crystal & symmetry & theory & bulk modulus [GPa] \\
\hline
barium lanthanum zinc sulfide BaLa2ZnS5 & I4/mcm & DFT (r2SCAN) & 63 \\
GaSiO3 & P1 & DFT (r2SCAN) & 33 \\